First-principles data

compound, space group, case, functional, remark, result
H/Ge(111) at a coverage of one H on every top-layer Ge atom, -, "etch step (*Ge)SiH2F → *GeF + SiH2(g) (SiH2 leaving), periodic slab with a lateral area of 1.25 nm²", RPBE//r2SCAN+rVV10, r2SCAN+rVV10 missed its lab check on barriers; a lower path may exist; other bonds change too; the products lie above the transition state; the saddle covers only part of the step, "activation barrier 2.61 eV; overall barrier (largest rise from any state to a later one, desorption included) 3.17 eV"
Al2 Mg1 O4, "Fd-3m, cubic", "spinel structure, shear on (111) along [11-2], other stresses relaxed", r²SCAN, -, strain normal to the plane (at 21% shear strain) -0.4 %; strain normal to the plane (at 24.5% shear strain) -0.6 %; strain normal to the plane (at 28% shear strain) -0.7 %; strain normal to the plane (at 31.5% shear strain) -0.8 %
otherwise H-covered Si(001)-2×1 with rebonded SB steps, -, "reaction CH3* + H* → CH4(g) (recombinative desorption) at the two atoms of the upper terrace's last dimer (Si-CH3 and Si-H), 4.73 nm² cell", transition-state theory on r2SCAN+rVV10, this method missed its lab check on barriers; a bare dimer is flat rather than buckled in some state, log10 of the rate constant of crossing the barrier in s⁻¹ (400 °C) -7.5; log10 of the rate constant of crossing the barrier in s⁻¹ (600 °C) -2.7; log10 of the rate constant of crossing the barrier in s⁻¹ (800 °C) 0.3; log10 of the rate constant of crossing the barrier in s⁻¹ (1000 °C) 2.4
HfSiO4, I41/amd, "La on Hf's site, charge +1, spin 1, about C1 symmetry, nucleus: Si with 4 O at 1.60 to 1.65 Å, 1.65 Å from the atom with the most spin, mean of 2 alike", HSE06, the defect's images may have set the spin's place, net spin on the atom (in its Voronoi cell) -0.008 electrons; net s spin on the atom (in its PAW sphere) -0.003 electrons; net p spin on the atom (in its PAW sphere) -0.007 electrons
a Si dangling bond (backed by three Si) near the interface of HfSiO4 on Si(001), -, "0.5 Å into the Si from interface 2, the lower (001) face of Si against HfSiO4, total charge 0, reaction: Si-Cl + H2O → Si-OH + HCl", r2SCAN + harmonic transition-state theory, "one path at one site in one model; more than one step, with one saddle converged; only H's modes are counted; no tunnelling; not checked against measurements", "kinetic isotope effect on the forward rate, hydrogen over deuterium (at 125 °C) 2.8; kinetic isotope effect on the forward rate, hydrogen over deuterium (at 400 °C) 1.9"
quartz (SiO2), "P3_221, trigonal", "S–S complex (S_{O}–S_{O}), global-minimum configuration found for each charge state", HSE06, depends on the cell's size; not checked against measurements, pressure coefficient of the transition level's height above the valence band (+2/+1) 90 meV/GPa; pressure coefficient of the transition level's depth below the conduction band (+2/+1) 15 meV/GPa
gas-phase dissociation CrO2(OH)(OtBu) → CrO(OH)(OtBu) + O, -, -, B2GP-PLYP-D3(BJ)//ωB97X-D3(BJ), not checked against measurements; the double hybrid and the other functionals disagree; spin-contaminated, bond dissociation energy at 0 K 6.18 eV
oxygen interstitial close to the amorphous La2O3/amorphous SiO2 interface, -, "layer: amorphous La2O3, distance from interface 1: 5.3 Å, bonded atoms: 3 La + 1 O (charge +2), 4 La (charge -2)", HSE06, one site in one model; a metastable level; this method missed its lab check; includes rebonding, mass-weighted displacement ΔQ between the charge states (+2/+1) 16.9 amu^½ Å
Cu, "Fm-3m, cubic", "interstitial B paired with Co substituting for Cu, supercell size: 108 sites", PBEsol on rescaled r2SCAN geometries, not checked against measurements; the lone B has another site of nearly the same energy; the functionals find different magnetic states, "binding energy (of the most stable configuration found, positive if they attract) 0.769 eV"
pristine (100) face of TiC, -, "ordered monolayer of the thiol C6H6S (R-SH → RS* + ½ H2, R = phenyl), 2-molecule cell, 4.29 molecules/nm²", r2SCAN+rVV10 on rev-vdW-DF2 geometries, this kind of calculation missed its lab check; such changes were mostly too negative, change in work function on coating -0.77 eV
Si3N4/Al0.25Ga0.75N (polar faces), -, Ga atom (bonded to 3 N at 1.99 to 2.03 Å and 1 Si at 2.53 Å; 0.0 Å from the defect's centre; 0.5 Å into the Al0.25Ga0.75N from the interface at the metal face (0001) of Al0.25Ga0.75N) at a Ga dangling bond (backed by three N) (charge -1; 0.5 Å into the Al0.25Ga0.75N from the interface at the metal face (0001) of Al0.25Ga0.75N) in a stack, HSE06, one small model of the interface; the defect has rebonded away from its first site, intrinsic-atomic-orbital (IAO) charge of Ga (ground state) 0.56 e
Cd1 S1, "F-43m, cubic", "(111)[1-10] shear loading, all other σij = 0", RPBE, the same calculation in r2SCAN missed its lab check, ideal shear strength (first peak of the true stress) 2.87 GPa
amorphous In-Ga mixed oxide with a molar In-to-Ga ratio of 2:1, -, "O atom (bonded to 2 In and 2 Ga at 1.84 to 2.43 Å), defect-free, melt-quenched sample 4", r2SCAN with semicore states, such values missed their lab check; a learned potential made the glass, quadrupole coupling C_Q of ¹⁷O 2.91 MHz
Ru(0001) surface step HCOOH(a) → COOH(a) + H(a) (1.9 MeCp/nm² preadsorbed), -, simulation cell of 1.59 nm² in the surface plane, harmonic transition-state theory on RPBE//rev-vdW-DF2, any barrier to entering the layer is left out, "log10 of the reaction probability per collision from the gas (300 °C, if the layer doesn't block it) -7.9"
CrO2Cl2 + SiH2I2 → CrO2ClI + SiH2ClI (gas-phase ligand exchange), -, -, ωB97X-D3(BJ), -, "activation entropy at 298 K and 1 bar (from separated reactants, singlet path) -178.8 J/(mol K); zero-point contribution to the activation enthalpy (from separated reactants, singlet path) 2.6 kJ/mol"
AlH(CH3)2* → Al(CH3)2* + H* on a NiAl(110) slab (Al/Ni-terminated) with a preadsorbed Cp coverage of 3.7 nm⁻², -, simulation cell of 1.64 nm² in the surface plane, r2SCAN+rVV10//rev-vdW-DF2, "the same calculation in rev-vdW-DF2 missed its lab check on clean surfaces' barriers; an adsorbed state may be short-lived; the layer rearranges into a higher form than its reference, and a lower one may exist", reverse activation barrier from the separately adsorbed products 0.28 eV